[HSE06-D3(BJ)//r2SCAN+rVV10] H/Si(110) at a coverage of one H on every top-layer Si atom, etch step (*Si)(*SiH)2SiH + HF(g) + NH3(g) → (*Si)(*SiH)2SiF + H2(g) + NH3(g) (HF replacing H, with NH3 as the proton's relay), 1.25 nm² slab model (remark: its k-points omit Γ, so the gap may be too wide): slab LUMO energy vs. vacuum after reaction, with any gas-phase product removed = -3.18 eV